First-principles data

anosovite-type N5Ta3, Cd_Ta, on the 8f site with 6 N neighbours at a mean 2.09 Å by r²SCAN (remark: this charge state isn't settled) → distance between Cd and its nearest neighbor N in the +3 charge state 2.12 angstrom, off-center displacement of Cd (charge state +3) 0.12 angstrom, distance between Cd and its nearest neighbor N in the 0 charge state 2.07 angstrom, off-center displacement of Cd (charge state 0) 0.02 angstrom, distance between Cd and its nearest neighbor N in the -3 charge state 2.10 angstrom, off-center displacement of Cd (charge state -3) 0.17 angstrom